Compound  Space group  Functional  Lowest optical phonon at the zone centre (negative if imaginary) [cm⁻¹]  Resistivity from phonons at 300 K (in the basal plane) [μΩ cm]  Resistivity from phonons at 300 K (along c) [μΩ cm]  Electron-phonon coupling constant λ  Electrons' mean free path at 300 K [nm]
intermetallic TaNi₂Al₃  P4/mmm, no. 123  DFT (PBEsol)  107.6  13.67  14.92  0.303  11.45